First-principles data

We ran r²SCAN+rVV10 with HSE06 band edges on a hexagonal AgCoO2 (0001)/hexagonal MoSe2 (0001) junction and found that its barrier height for holes going from AgCoO2 to MoSe2 is -0.18 eV and its barrier height for electrons going from MoSe2 to AgCoO2 is 1.22 eV.
When epitaxial HfO2 on Si (001), with 2 added O atoms is calculated with r²SCAN with dielectric-dependent hybrid r²SCAN band edges (remark: this method failed its lab check), the valence band offset (hole barrier) is 4.22 eV and the internal photoemission barrier is 2.14 eV.
We ran r²SCAN with HSE06 band edges on LuB2 deposited on ZnO (0001) (remark: this method failed its lab check) and found that its n-SBH is -0.56 eV and its p-SBH is 3.06 eV.
When TiN deposited on AlN (000-1) is calculated with r²SCAN with HSE06 band edges (remark: this method failed its lab check), the n-SBH is 1.73 eV and the p-SBH is 3.88 eV.
We ran r²SCAN+rVV10 on a vertical MoSTe/PdSe2 heterostructure of monolayers and found that its binding energy between the layers is 16.40 meV/Å², its interlayer distance d is 3.525 Å and its interface dipole potential step is -0.152 eV.
We ran r2SCAN meta-GGA on the crystalline W3TaN4/HfO2 interface, interfacial oxygen 7 nm⁻² (remark: a learned potential made the glass) and found that its separated-electrode WF is 6.411 eV.
When Pnma LaScO3(100) on Im-3m Fe(110) is calculated with r²SCAN+rVV10 (remark: this method missed its lab check), the out-of-plane static permittivity of the film's bulk crystal is 28.2 and the high-frequency relative permittivity ε_∞ of the film's bulk crystal along the interface normal is 4.65.
We ran r²SCAN with HSE06 band edges on Mg2Er deposited on AlGaSb2 (001) (remark: this method failed its lab check; 4f levels left out) and found that its n-SBH is 0.40 eV and its p-SBH is 0.45 eV.
When S substituting for Ge or Si at the Ge/Si(001) heterointerface (1.69 × 10¹⁴ atoms per square centimeter) is calculated with HSE06 hybrid DFT, the energy on the substitutional site in the interior of Si relative to the main interface site is -0.01 eV, the site energy when replacing a host atom in the third silicon atomic layer, with the main interface site taken as zero is 0.00 eV, the energy difference ΔE (substitutional site in the 2nd Ge atomic plane minus main interfacial site) is -0.01 eV and the energy on the substitutional site in the interior of Ge relative to the main interface site is -0.01 eV.
When C2/m NbTe2(20-1) on Pnma Sr3SiO(100) is calculated with r²SCAN+rVV10, the shortest interfacial contact distance is 3.14 Å and the interfacial dipole energy is 2.80 eV.
When P21/c Pd7Se2(001) on P63/mmc MoSe2(0001) is calculated with r²SCAN+rVV10 (remark: this method failed a lab check: work of separation), the ideal work of separation (W_sep) is 0.93 J/m2.
We ran r²SCAN+rVV10 on cubic ScAl3 (110) deposited on orthorhombic CoB (210) and found that its ideal work of separation (W_sep) is 3.15 J/m2, its shortest interfacial contact distance is 2.29 Å and its junction contact potential is -1.85 eV.
We ran r²SCAN+rVV10 on rutile-type RuO2 (101) deposited on cation-ordered rock-salt Li3NbO4 (110) and found that its shortest interfacial contact distance is 1.96 Å and its interfacial dipole energy is 0.60 eV.
We ran r²SCAN+rVV10 on orthorhombic Ag2GeS3 (100) deposited on cubic AlP (110) and found that its ideal work of separation (W_sep) is 0.71 J/m2, its shortest interfacial contact distance is 2.11 Å and its interfacial dipole energy is -0.14 eV.
When the Bi (0001)–1L-GaTe interface is calculated with r²SCAN+rVV10 with HSE06 band edges (remark: this method failed a lab check: a barrier's change between two contacts, against spectra), the n-SBH is 0.475 eV and the p-SBH is 1.648 eV.
When the BiScO3/YLuO3 heterojunction on a (001) KTaO3 substrate is calculated with a dielectric-dependent hybrid + spin-orbit coupling (remark: this method failed a lab check: barrier for electrons), the barrier height for electrons going from BiScO3 to YLuO3 is 2.423 eV.